{"compound": "Ru(0001) with adsorbed Ru(CO)", "method": "r2SCAN+rVV10//rev-vdW-DF2", "remark": "the same calculation in rev-vdW-DF2 missed its lab check", "E_form using solid Ru and CH4, H2O and H2 gases as references [eV]": 2.43}
{"compound": "COH on Ni/Si-terminated NiSi(111)", "method": "r2SCAN+rVV10//rev-vdW-DF2", "remark": "the same calculation in rev-vdW-DF2 missed its lab check", "E_f [CH4(g)/H2O(g)/H2(g) reference] [eV]": 2.16}
{"compound": "interstitial H in amorphous InGaZnO4", "system": "mean over sites, Fermi level at the conduction band minimum, against ½H2", "method": "HSE06 (relaxed in HSE06)", "remark": "a learned potential made the glass; not checked against measurements", "formation energy in charge state +1 [eV]": -0.65, "formation energy E_form at net charge -1, using only hydride-type structures at net charge -1 [eV]": 1.06}
{"compound": "N_O in amorphous In-Ga-Zn-O (In:Ga:Zn = 1:1:2)", "system": "O site whose first shell was Zn (1.96, 1.97, 2.12 Å) and In (2.17 Å), electron chemical potential at the CBM, atomic chemical potentials set by ½N2 and ½O2", "method": "DFT-HSE06", "remark": "a learned potential made the glass; not checked against measurements, and a related check on crystals missed; a single hole may be bound too weakly; one site in one model", "formation energy in charge state 0 [eV]": 4.54}
{"compound": "Cu(P(CH3)3) adsorbed on Al-terminated θ-CuAl2(001) precovered with 10.9 Al per nm²", "system": "periodic surface cell of 1.46 square nanometres", "method": "rev-vdW-DF2", "remark": "this method missed its lab check on clean surfaces", "E_form using solid Cu and CH4, PH3 and H2 gases as references [eV]": -0.36, "coverage-induced change in adsorption energy from the clean surface (positive if weaker) [eV]": -0.41}
{"compound": "SiI2OC(CH3)(CHC(CH3)(O)) adsorbed on Si-terminated MnP-type RhSi(011) (axes b < a < c)", "method": "RPBE//rev-vdW-DF2", "remark": "the same calculation in rev-vdW-DF2 missed its lab check", "formation energy relative to CH4(g), H2O(g), SiH4(g), HI(g) and H2(g) [eV]": 3.77}
{"compound": "Al* on Co(0001)", "method": "rev-vdW-DF2", "remark": "this method missed its lab check", "formation energy referenced to solid Al [eV]": -0.34}
{"compound": "Rh(cyclo[C(CHCH3)CHCHCHCH]) adsorbed on Rh(111) precovered with 3.0 I per nm²", "system": "periodic surface cell of 1.01 square nanometres", "method": "r2SCAN+rVV10//rev-vdW-DF2", "remark": "the same calculation in rev-vdW-DF2 missed its lab check on clean surfaces; the slab's lower magnetic state isn't used", "formation energy w.r.t. Rh(s) + CH4(g) + H2(g) [eV]": 7.05, "coverage-induced change in adsorption energy from the clean surface (positive if weaker) [eV]": 0.27}